First-principles data

When SiH2(NEt2)2 adsorbed on Ru(0001), with a full layer of H in fcc hollows (coverage 0.63 per nm², intact) is calculated with r2SCAN+rVV10 (remark: at best metastable, as a reacted form is lower in r2SCAN+rVV10), the shortest bond from adsorbate Si to surface Ru is 2.39 Å, the shortest bond from adsorbate H to surface Ru is 1.67 Å, the largest change in Si-H bond length on adsorption is 0.210 Å, the largest change in Si-N bond length on adsorption is 0.054 Å and the largest change in C-N bond length on adsorption is 0.021 Å.
When Cu/Cu(111), single adatom at a B-type step with alternating Cu and W edge atoms is calculated with PBEsol (remark: the same calculation in r2SCAN+rVV10 missed its lab check on barriers; the adatom is partly embedded, or the surface buckles under it; the added element's arrangement is assumed), the hopping barrier along the step's foot is 0.555 eV.
We ran one-shot HSE06 on r2SCAN+rVV10 orbitals and geometries on a t-HfO₂ (101) slab in vacuum (P42/nmc, 2 cation layers) (indexing cell 3.6 Å × 3.6 Å × 5.2 Å, H₂O uptake of 4 per 45 Å² per side) (remark: not checked against measurements) and found that its energy of the crystal that it was cut from relative to the bulk monoclinic (P21/c) phase is 155.5 meV per cation.
When the aqueous cleavage of the Si-Si bond of Si(SiH3)2(OH)-SiH3 (a cluster model of silicon) by HF2⁻ (no further explicit waters, etchant at 1 mol/L, associative path) is calculated with B3LYP-D4/C-PCM (remark: this method missed its lab check; with so few waters the separated reactants lie too high, so the etchant seems too reactive), the Gibbs energy rise at 25 °C (between the two points that set ωB97M-V's barrier) is 81.9 kJ/mol.
When LaNiZn [P-62m] (r2SCAN structure) is calculated with r2SCAN + Boltzmann transport with a constant relaxation time (remark: this method missed its lab check on Hall coefficients for a constant mean free path), the ordinary weak-field Hall coefficient at 295 K (negative if electron-like) (field along a) is -2.22 ×10⁻¹⁰ m³/C, the ordinary weak-field Hall coefficient at 295 K (negative if electron-like) (field along c) is 2.15 ×10⁻¹⁰ m³/C and the ordinary weak-field Hall coefficient at 295 K (negative if electron-like) (averaged over directions) is -0.763 ×10⁻¹⁰ m³/C.
When the reaction [C3H4F3S]* + MoO2Cl2 → Cl* + [C3H4F3S]MoO2Cl at a full inhibitor layer of CF3C2H4SH (bound by CF3C2H4SH + NH2* → C3H4SF3* + NH3; 3.4 per nm²) on NH₂/NH-terminated amorphous Si₃N₄ (4.3 NH₂/nm², 4.3 NH/nm²) (at a gas pressure of 10 Pa, in a 1.16 nm² simulation cell) is calculated with transition-state theory on HSE06-D3(BJ)//r2SCAN+rVV10 (remark: not checked against measurements; from a constrained structure, not a true saddle; its edge-sharing tetrahedra may be unusually reactive; one patch of a glass that a learned potential made; the slab has a lower form; the true top may be higher; with estimated vibrations), the log10 of the net rate per site in s⁻¹, ignoring competing reactions (250 °C) is 0.4, the log10 of the net rate per site in s⁻¹, ignoring competing reactions (400 °C) is 0.3 and the log10 of the net rate per site in s⁻¹, ignoring competing reactions (550 °C) is 0.2.
We ran r2SCAN + a Boltzmann size-effect model on Sc2RuIn [P4/mmm] ((110) top surface, current in that plane and perpendicular to [1-10], single crystal with fully diffuse surfaces) (remark: not checked against measurements; its bulk resistivity comes from a calculation that missed its lab check) and found that its thin-film resistivity at 295 K (5 nm thick) is 15.1 μΩ cm, its thin-film resistivity at 295 K (10 nm thick) is 11.9 μΩ cm and its thin-film resistivity at 295 K (20 nm thick) is 10.3 μΩ cm.
We ran r2SCAN on a Zn atom (bonded to 4 O at 1.96 to 2.01 Å) in amorphous InGaZnO4 (cooled at 3 K/ps) (defect-free, quenched sample 7) (remark: such values missed their lab check; a learned potential made the glass) and found that its quadrupole coupling C_Q of ⁶⁷Zn is -17.4 MHz and its field-gradient asymmetry η is 0.21.
We ran r2SCAN+rVV10 on Y in place of Hf at the 180° domain wall on (010) in polar orthorhombic (Pca21) HfO2 (with the tetragonal pattern reversed and the polar layers in register, which is locally Pbca, charge -1, defect at (0, 0, 0) of the non-polar parent's cell, one defect per 53 Å² of wall, wall moving with oxygen crossing the cation plane) (remark: not checked against measurements) and found that its barrier for the same area of wall without the defect is 0.826 eV.
When antipolar orthorhombic HfO₂ (space group Pbca) in which yttrium and cerium substitute for 12.5% and 6.25% of the cations, respectively, and 3.12% of the oxygen sites are left empty to compensate (relaxed lattice parameters and positions (zero stress), one Hf₂₆Y₄Ce₂O₆₂ SQS, no configurational averaging) is calculated with HSE06 on r2SCAN+rVV10 geometries (remark: not checked against measurements; the polar phase is strongly distorted), the energy relative to the polar Pca21 phase is -1.3 meV per formula unit.
When the surface reaction CH₃C(CH)CH(a) → CH₂C(CH)CH(a) + H(a) on the Si termination of hexagonal MoSi₂(101̄1) is calculated with harmonic transition-state theory on optB88-vdW//rev-vdW-DF2 (remark: the same calculation in rev-vdW-DF2 missed its lab check on barriers), the log10 of the forward rate constant in s⁻¹ (200 °C) is 2.7, the log10 of the forward rate constant in s⁻¹ (300 °C) is 4.4, the log10 of the forward rate constant in s⁻¹ (400 °C) is 5.6 and the log10 of the backward rate constant in s⁻¹ (300 °C, per site at unit coverages) is 6.5.
We ran r2SCAN+rVV10//rev-vdW-DF2 on Ti(NH₂)I₃ on N/Ti-terminated TiN(100) (remark: the same calculation in rev-vdW-DF2 missed its lab check) and found that its formation energy (against Ti(s), HI(g), NH3(g) and H2(g)) is -8.60 eV.
We ran PBEsol on the Ag_Mg defect in periclase (MgO) (in the q = -1 charge state) and found that its distance from Ag to O (the 6 nearest O) is 2.28 Å and its stretching force constant between Ag and O (the 6 nearest O) is 4.4 eV/Å².
We ran r2SCAN ΔSCF on r2SCAN+rVV10 geometries on an Al atom (in C6H19AlHfN3O2; bonded to 2 O, and to 2 O of the surface) of the adsorbed product of the step Al-O-H* + Hf(NMe2)4 → Al-O-Hf(NMe2)3* + HNMe2 (earlier: AlMe3 monomer binds at O-H and loses Me as CH4, then H2O replaces the grafted group's Me with OH, releasing CH4 (twice)) on (101) face of alpha-cristobalite SiO₂ carrying 4.9 hydroxyls per square nanometre as single silanols (adsorption density 0.61 nm⁻²) (remark: its lab check passed, but had no case like this; its calibration, in a metal, may not carry over; the product may have lower forms) and found that its core-level Al 2p3/2 binding energy (from the vacuum level of the adsorbate-free surface, calibrated to one measured line) is 80.01 eV.
We ran LDA on tetragonal P42/nmc ZrO₂ with Ba substituting 6.25% of the cation sites and charge-compensating vacancies on 3.12% of the O sites (relaxed lattice parameters and positions (zero stress), one Zr₃₀Ba₂O₆₂ SQS, no configurational averaging) (remark: the same calculation in r2SCAN+rVV10 missed its lab check; the tetragonal cell is distorted, and is tetragonal only on average) and found that its energy relative to the polar Pca21 phase is -23.6 meV per formula unit.
When a C atom (in C4H10Al; bonded to 3 H and C; one of 2 alike) of reacted AlEt3 (split into C4H10AlCl (with Cl from the slab, with no bond to the surface) and C2H5 (on Si)) on Cl–Si(100)(2×1) with one Si–Cl bond per dimer atom (adsorption density 0.85 nm⁻²) is calculated with r2SCAN ΔSCF on r2SCAN+rVV10 geometries (remark: its lab check passed, but had no case like this; other products may be lower), the core-level C 1s binding energy (from the vacuum level of the adsorbate-free surface, calibrated to one measured line) is 289.43 eV.
We ran HSE06 on r2SCAN+rVV10 geometries on Mn_Ti–V_O at the 180° (100) DW in t-PbTiO₃ (a and b lattice-matched to SrTiO₃, defect complex of charge 0 at fractional coordinates (0.5, 0.5, 0.5) and (0.5, 0.5, 0) of the nonpolar parent phase, one per 65 Å² of wall, flat-wall motion imposed) (remark: not checked against measurements; may not be converged with the cell's length) and found that its barrier for the same area of wall without the defect is 0.402 eV.
We ran rev-vdW-DF2//r2SCAN+rVV10 on the reaction O-H* + MoF6 → O-MoF5* + HF at a full inhibitor layer of butylphosphonic acid (bound by BuPO3H2 + OH* → PC4H10O3* + H2O; 5.4 per nm²), less one molecule per cell, on amorphous Al2O3 with 7.2 OH per nm² (1.11 nm² cell) (remark: not checked against measurements; one patch of a glass that a learned potential made; the reference layer relaxed to a lower form; the slab has a lower form) and found that its transition-state energy (relative to the separated reactants) is 0.54 eV, its activation barrier (from the adsorbed state) is 1.18 eV, its shift of the transition-state energy by the inhibitor (inhibited less uninhibited surface, each at its best site) is 1.38 eV, its reaction energy (from the separated reactants to the adsorbed products) is -0.47 eV and its reaction energy (from the separated reactants to the separated products) is -0.11 eV.
When the gas-phase reaction AlCl2(NiPr2) → AlHCl2 + iPrN=CMe2 is calculated with transition-state theory on ωB97M-V//PBE0-D3(BJ) (remark: not checked against measurements; the saddle lies below the separated products), the log10 of the high-pressure rate constant in s⁻¹ (200 °C) is -0.9, the log10 of the high-pressure rate constant in s⁻¹ (300 °C) is 1.6 and the log10 of the high-pressure rate constant in s⁻¹ (400 °C) is 3.4.
We ran r2SCAN + transition-state theory on hydrogen-occupied oxygen vacancy (one H) in a-In-Ga-Zn-O, metal atomic ratio In:Ga:Zn = 1:3:6 (per-site values, averaged) (remark: a learned potential made the glass; not checked against measurements) and found that its log10 of the lowest-barrier hop's rate per second (charge +1, H moves among the metals, at 100 °C) is -6.5, its log10 of the lowest-barrier hop's rate per second (charge +1, H moves among the metals, at 250 °C) is -0.9 and its log10 of the lowest-barrier hop's rate per second (charge +1, H moves among the metals, at 400 °C) is 2.2.
When a Ga atom (bonded to 5 O; 3.82 Å from the defect) at interstitial H (charge -1; as a hydroxyl; nearest metals Ga at 2.4 Å, Ga at 2.4 Å, Zn at 2.9 Å, Ga at 2.9 Å and Ga at 3.3 Å) in amorphous Ga-Zn oxide (Ga:Zn = 5:1) is calculated with LAK on r2SCAN geometries (remark: such values missed their lab check; a learned potential made the glass; metals trap two of the electrons, and in HSE06 such forms are almost never as stable as charge +1), the quadrupole coupling C_Q of ⁷¹Ga is 10.3 MHz.
When Ni on Mo's site in 3R-MoS2 [R3m] is calculated with HSE06 (remark: less sure for a partly filled d or f shell; this method missed its lab check), the transition level above valence band (0/-1) is 0.32 eV, the transition level below conduction band (0/-1) is 1.01 eV, the transition level above valence band (-1/-2) is 1.03 eV and the transition level below conduction band (-1/-2) is 0.31 eV.
We ran ωB97M-V/C-PCM//B3LYP-D4 with no outer waters and a literature proton hydration energy on the aqueous half-reaction [Cu(CH3S)(H2O)4]⁺ + e⁻ ⇌ [Cu(CH3S)(H2O)2] + 2 H2O (ligand, in any protonation state: methanethiolate) (remark: the same calculation in ωB97M-V/SMD missed its lab check) and found that its standard reduction potential vs SHE is 0.85 V.
When an N(Si)2 dangling-bond defect near the Si(001)/Si₃N₄ interface (0.1 Å into the amorphous Si3N4 from interface 1, total charge 0, reaction: N• + H2 → N-H + H) is calculated with RPBE + transition-state theory with a kT/h prefactor (remark: one path at one site in one model; the released atom ends up bonded, not free; a carrier stays in the bands, so the reacting atoms have another charge; not checked against measurements), the log10 of the zero-point-corrected forward rate per second (at 125 °C) is 7.2, the log10 of the zero-point-corrected forward rate per second (at 400 °C) is 9.7, the log10 of the zero-point-corrected reverse rate per second (at 125 °C) is -0.2 and the log10 of the zero-point-corrected reverse rate per second (at 400 °C) is 5.4.